First-principles data

When orthorhombic calcium silver phosphide Ca3AgP [Pnma] is calculated with r2SCAN+rVV10, the average Bader charge of Ca is 1.35 e, the average Bader charge of Ag is -1.88 e and the average Bader charge of P is -2.16 e.
When Pd9Cu2Au [P4/mmm] is calculated with r2SCAN meta-GGA, the Pd–Cu nearest-neighbor distance is 2.70 Å, the Pd–Pd nearest-neighbor distance is 2.70 Å and the Pd–Au nearest-neighbor distance is 2.75 Å.
We ran r2SCAN meta-GGA on tetragonal MgAu6 intermetallic [P4/mmm] and found that its Au–Au nearest-neighbor distance is 2.82 Å and its Mg–Au nearest-neighbor distance is 2.84 Å.
We ran r2SCAN meta-GGA on tetragonal CoAuAl2 intermetallic [P4/mmm] and found that its maximum sphere-projected spin moment is 1.14 μ_B.
We ran r2SCAN+U on tetragonal manganese gallium molybdenum oxide MnGaMoO6 [P4_2nm] and found that its average Bader charge of Mn is 2.05 e, its average Bader charge of Ga is 2.05 e, its average Bader charge of Mo is 2.72 e and its average Bader charge of O is -1.14 e.
We ran r2SCAN meta-GGA on tetragonal Mn2VAl intermetallic [P4/mmm] and found that its reflectance dip wavelength is 610 nm and its reflectance R(λ_dip) is 45 %.
When La2Rh2Ir3B4 [Fmmm] is calculated with r2SCAN meta-GGA, the boron electric field gradient (V_zz) is 0.51 ×10²¹ V/m², the η of the EFG at B is 0.80, the unsigned quadrupole coupling constant (QCC) of B is 0.504 MHz and the highest B NQR frequency is 0.278 MHz.
When orthorhombic Ru3Rh5 intermetallic [Pmm2] is calculated with r2SCAN meta-GGA, the number of electrons in occupied 4d states per Ru atom is 7.1, the occupied Ru 4d band center relative to the Fermi level is -3.41 eV, the number of electrons in occupied 4d states per Rh atom is 8.1 and the occupied Rh 4d band center relative to the Fermi level is -3.30 eV.